First-principles data

r²SCAN run on (0001) Y₅Ge₃ surface (P6₃/mcm), same orientation, cut at a different position finished: surface energy = 1.20 J m-2
r2SCAN+rVV10 run on Ag₂TiTeO₆ (R3) finished: shear modulus G = 16 GPa, Young's modulus = 46 GPa